{"formula": "amorphous oxide with a metal composition of In:Ga:Zn = 2:1:2", "case": "Zn atom (neighbours O at 1.90, 2.01 and 2.03 Å; H at 1.57 Å; nearest metal Zn at 2.79 Å; 1.57 Å from the defect) at an O vacancy with one H 3.2 Å away (charge -1; as H on metal; the missing O was bonded to 1 In, 1 Ga and 2 Zn; the metals nearest to the vacant site are Ga at 1.5 Å, In at 1.9 Å, Zn at 2.2 Å, In at 3.0 Å and In at 3.6 Å)", "xc": "LAK on r2SCAN geometries", "remark": "such values missed their lab check; a learned potential made the glass; metals trap two of the electrons, and in HSE06 such forms are almost never as stable as charge +1", "QCC C_Q for Zn-67 [MHz]": 30.0, "electric field gradient asymmetry parameter": 0.14}
{"formula": "amorphous gallium zinc oxide with an atomic Ga:Zn ratio of 2:1", "case": "Zn atom (bonded to 4 O; 3.70 Å from the defect) at an O vacancy (charge 0; the missing O was bonded to 3 Ga; nearest metals Ga at 1.4 Å, Ga at 2.2 Å, Ga at 2.8 Å, Zn at 3.3 Å and Ga at 3.3 Å)", "xc": "DFT (r2SCAN)", "remark": "such values missed their lab check; a learned potential made the glass", "QCC C_Q for Zn-67 [MHz]": -16.6, "electric field gradient asymmetry parameter": 0.71}
{"formula": "amorphous gallium zinc oxide with an atomic Ga:Zn ratio of 1:5", "case": "Zn atom (bonded to 4 O; 3.23 Å from the defect) at interstitial H (charge -1; as H on metal; nearest metals Zn at 1.7 Å, Zn at 1.7 Å, Ga at 2.9 Å, Zn at 3.2 Å and Zn at 3.2 Å)", "xc": "HSE06 on r2SCAN geometries", "remark": "such values missed their lab check; a learned potential made the glass; usually not the lowest form at this charge", "QCC C_Q for Zn-67 [MHz]": -17.8}
{"formula": "amorphous oxide with a metal composition of In:Ga:Zn = 2:1:3", "case": "Zn atom (bonded to 4 O; 2.31 Å from the defect) at an O vacancy holding two H (charge +2; as one H on metal and a hydroxyl; the missing O was bonded to 4 In; nearest metals In at 2.2 Å, In at 2.2 Å, In at 2.5 Å, Zn at 3.0 Å and In at 3.1 Å)", "xc": "HSE06 on r2SCAN geometries", "remark": "such values missed their lab check; a learned potential made the glass; includes a lasting rearrangement of the glass", "QCC C_Q for Zn-67 [MHz]": 24.2}
{"formula": "amorphous In-Zn oxide (In:Zn = 1:5)", "case": "Zn atom (bonded to 4 O; 2.09 Å from the defect) at an O vacancy (charge +2; the missing O was bonded to 4 Zn; nearest metals Zn at 2.1 Å, Zn at 2.4 Å, Zn at 2.5 Å, Zn at 3.1 Å and Zn at 3.2 Å)", "xc": "LAK on r2SCAN geometries", "remark": "such values missed their lab check; a learned potential made the glass; includes a lasting rearrangement of the glass", "QCC C_Q for Zn-67 [MHz]": 39.7}
{"formula": "amorphous In-Ga-Zn oxide (In:Ga:Zn = 1:4:1)", "case": "Zn atom (bonded to 5 O; 3.50 Å from the defect) at an O vacancy holding two H (charge +2; as one H on metal and a hydroxyl; the missing O was bonded to 1 In, 1 Ga and 1 Zn; nearest metals Ga at 2.1 Å, Zn at 2.2 Å, In at 2.7 Å, Ga at 2.8 Å and Zn at 3.1 Å)", "xc": "LAK on r2SCAN geometries", "remark": "such values missed their lab check; a learned potential made the glass; the sign means little, as η is near 1", "QCC C_Q for Zn-67 [MHz]": -12.2}
{"formula": "amorphous Ga-Zn oxide (Ga:Zn = 1:1)", "case": "Zn atom (bonded to 4 O; 3.68 Å from the defect) at interstitial H (charge -1; as H on metal; nearest metals Zn at 1.6 Å, Zn at 1.7 Å, Ga at 2.8 Å, Ga at 3.3 Å and Zn at 3.4 Å)", "xc": "LAK on r2SCAN geometries", "remark": "such values missed their lab check; a learned potential made the glass; usually not the lowest form at this charge; includes a lasting rearrangement of the glass", "QCC C_Q for Zn-67 [MHz]": 24.8}
{"formula": "amorphous indium zinc oxide with an atomic In:Zn ratio of 1:2", "case": "Zn atom (bonded to 4 O at 1.92 to 2.05 Å), defect-free, quenched sample 6", "xc": "LAK on r2SCAN geometries", "remark": "such values missed their lab check; a learned potential made the glass; the sign means little, as η is near 1", "QCC C_Q for Zn-67 [MHz]": 16.2}
{"formula": "amorphous oxide with a metal composition of In:Ga:Zn = 5:1:6", "case": "Zn atom (bonded to 5 O; 3.95 Å from the defect) at interstitial H (charge +1; as a hydroxyl; nearest metals Zn at 2.4 Å, Ga at 2.6 Å, Zn at 2.6 Å, Zn at 2.7 Å and In at 2.8 Å)", "xc": "DFT (r2SCAN)", "remark": "such values missed their lab check; a learned potential made the glass; the sign means little, as η is near 1", "QCC C_Q for Zn-67 [MHz]": 14.7, "electric field gradient asymmetry parameter": 0.91}
{"formula": "amorphous oxide with a metal composition of In:Ga:Zn = 1:1:4", "case": "Zn atom (bonded to 4 O; 4.00 Å from the defect) at an O vacancy with one H 4.2 Å away (charge -1; as H on metal; the missing O was bonded to 1 In and 3 Zn; the metals nearest to the vacant site are Ga at 1.5 Å, In at 1.8 Å, Zn at 2.5 Å, Zn at 2.6 Å and Zn at 3.3 Å)", "xc": "DFT (r2SCAN)", "remark": "such values missed their lab check; a learned potential made the glass; metals trap two of the electrons, and in HSE06 such forms are almost never as stable as charge +1", "QCC C_Q for Zn-67 [MHz]": 15.8, "electric field gradient asymmetry parameter": 0.37}
{"formula": "amorphous In-Ga-Zn oxide (In:Ga:Zn = 2:1:1)", "case": "Zn atom (bonded to 4 O and 1 H; to 4 O without the defect; 2.07 Å from the defect) at an O vacancy holding one H (charge -1; as H on metal; the missing O was bonded to 1 Ga and 2 Zn; nearest metals Zn at 1.6 Å, Ga at 1.6 Å, Zn at 2.6 Å, Zn at 2.7 Å and Zn at 3.4 Å)", "xc": "LAK on r2SCAN geometries", "remark": "such values missed their lab check; a learned potential made the glass; it may ionize in a larger cell; metals trap two of the electrons, and in HSE06 such forms are almost never as stable as charge +1; the sign means little, as η is near 1", "QCC C_Q for Zn-67 [MHz]": 17.1}
{"formula": "amorphous gallium zinc oxide with an atomic Ga:Zn ratio of 1:2", "case": "Zn atom (bonded to 4 O at 1.89 to 2.13 Å), defect-free, quenched sample 5", "xc": "LAK on r2SCAN geometries", "remark": "such values missed their lab check; a learned potential made the glass", "QCC C_Q for Zn-67 [MHz]": -24.6}
{"formula": "amorphous oxide with a metal composition of In:Ga:Zn = 1:3:6", "case": "Zn atom (bonded to 4 O; to 5 O without the defect; 3.28 Å from the defect) at interstitial H (charge +1; as a hydroxyl; nearest metals Ga at 2.4 Å, Zn at 2.6 Å, Zn at 2.6 Å, Ga at 2.8 Å and Zn at 3.1 Å)", "xc": "LAK on r2SCAN geometries", "remark": "such values missed their lab check; a learned potential made the glass", "QCC C_Q for Zn-67 [MHz]": 37.2}
{"formula": "amorphous In-Zn oxide (In:Zn = 1:3)", "case": "Zn atom (with a share of the trapped electrons; neighbours O at 1.96, 2.01 and 2.01 Å; nearest metal Zn at 2.80 Å; 1.48 Å from the defect) at an O vacancy (charge 0; the missing O was bonded to 1 In and 3 Zn; nearest metals Zn at 1.5 Å, Zn at 1.5 Å, In at 2.1 Å, Zn at 2.5 Å and Zn at 3.0 Å)", "xc": "DFT (r2SCAN)", "remark": "such values missed their lab check; a learned potential made the glass; it may ionize in a larger cell; the sign means little, as η is near 1", "QCC C_Q for Zn-67 [MHz]": 10.0, "electric field gradient asymmetry parameter": 0.95}
{"formula": "InGaZnO4 (amorphous)", "case": "Zn atom (bonded to 4 O; 3.46 Å from the defect) at an O vacancy with one H 3.5 Å away (charge -1; as H on metal; the missing O was bonded to 3 In and 1 Ga; the metals nearest to the vacant site are In at 1.6 Å, In at 1.8 Å, In at 2.2 Å, Zn at 3.5 Å and Ga at 3.6 Å)", "xc": "LAK on r2SCAN geometries", "remark": "such values missed their lab check; a learned potential made the glass; metals trap two of the electrons, and in HSE06 such forms are almost never as stable as charge +1", "QCC C_Q for Zn-67 [MHz]": -14.4}
{"formula": "amorphous In-Ga-Zn oxide (In:Ga:Zn = 3:1:1)", "case": "Zn atom (bonded to 4 O; 2.35 Å from the defect) at an O vacancy (charge 0; the missing O was bonded to 2 In and 2 Zn; nearest metals In at 1.6 Å, In at 1.8 Å, Zn at 2.3 Å, Zn at 2.5 Å and Zn at 3.2 Å)", "xc": "DFT (r2SCAN)", "remark": "such values missed their lab check; a learned potential made the glass; includes a lasting rearrangement of the glass; the sign means little, as η is near 1", "QCC C_Q for Zn-67 [MHz]": 23.5, "electric field gradient asymmetry parameter": 0.95}
{"formula": "amorphous oxide with a metal composition of In:Ga:Zn = 4:1:1", "case": "Zn atom (bonded to 4 O; 3.07 Å from the defect) at interstitial H (charge +1; as a hydroxyl; nearest metals Ga at 2.7 Å, Ga at 2.7 Å, In at 2.8 Å, In at 2.8 Å and In at 3.0 Å)", "xc": "HSE06 on r2SCAN geometries", "remark": "such values missed their lab check; a learned potential made the glass", "QCC C_Q for Zn-67 [MHz]": 24.6}
{"formula": "amorphous gallium zinc oxide with an atomic Ga:Zn ratio of 5:1", "case": "Zn atom (bonded to 4 O and 1 H; to 5 O without the defect; 2.03 Å from the defect) at an O vacancy holding one H (charge +1; as H on metal; the missing O was bonded to 2 Ga and 1 Zn; nearest metals Ga at 1.7 Å, Zn at 2.0 Å, Ga at 2.5 Å, Ga at 2.8 Å and Ga at 3.2 Å)", "xc": "LAK on r2SCAN geometries", "remark": "such values missed their lab check; a learned potential made the glass", "QCC C_Q for Zn-67 [MHz]": 22.5}
{"formula": "amorphous oxide with a metal composition of In:Ga:Zn = 1:1:2", "case": "Zn atom (bonded to 4 O; 3.97 Å from the defect) at interstitial H (charge -1; as a hydroxyl; nearest metals Zn at 2.5 Å, Ga at 2.5 Å, Zn at 2.6 Å, Ga at 2.7 Å and Zn at 2.8 Å)", "xc": "HSE06 on r2SCAN geometries", "remark": "such values missed their lab check; a learned potential made the glass; metals trap two of the electrons, and in HSE06 such forms are almost never as stable as charge +1; includes a lasting rearrangement of the glass", "QCC C_Q for Zn-67 [MHz]": 13.1}
{"formula": "amorphous oxide with a metal composition of In:Ga:Zn = 1:3:2", "case": "Zn atom (bonded to 4 O; 3.30 Å from the defect) at an O vacancy (charge +2; the missing O was bonded to 1 In and 2 Ga; nearest metals In at 2.2 Å, Ga at 2.4 Å, Ga at 2.8 Å, Ga at 2.9 Å and Zn at 3.0 Å)", "xc": "HSE06 on r2SCAN geometries", "remark": "such values missed their lab check; a learned potential made the glass", "QCC C_Q for Zn-67 [MHz]": 27.0}
{"formula": "amorphous indium zinc oxide with an atomic In:Zn ratio of 5:1", "case": "Zn atom (bonded to 4 O; 2.53 Å from the defect) at interstitial H (charge +1; as a hydroxyl; nearest metals Zn at 2.5 Å, In at 2.6 Å, In at 2.7 Å, In at 2.9 Å and In at 3.1 Å)", "xc": "LAK on r2SCAN geometries", "remark": "such values missed their lab check; a learned potential made the glass", "QCC C_Q for Zn-67 [MHz]": 36.7}
{"formula": "amorphous oxide with a metal composition of In:Ga:Zn = 2:3:1", "case": "Zn atom (bonded to 4 O; 3.90 Å from the defect) at interstitial H (charge -1; as a hydroxyl; nearest metals Zn at 2.4 Å, Ga at 2.6 Å, In at 2.7 Å, In at 2.8 Å and Ga at 3.0 Å)", "xc": "HSE06 on r2SCAN geometries", "remark": "such values missed their lab check; a learned potential made the glass; it may ionize in a larger cell; metals trap two of the electrons, and in HSE06 such forms are almost never as stable as charge +1; the sign means little, as η is near 1", "QCC C_Q for Zn-67 [MHz]": -15.3}
{"formula": "amorphous oxide with a metal composition of In:Ga:Zn = 3:2:1", "case": "Zn atom (bonded to 4 O at 1.91 to 2.02 Å), defect-free, quenched sample 4", "xc": "LAK on r2SCAN geometries", "remark": "such values missed their lab check; a learned potential made the glass", "QCC C_Q for Zn-67 [MHz]": -15.5}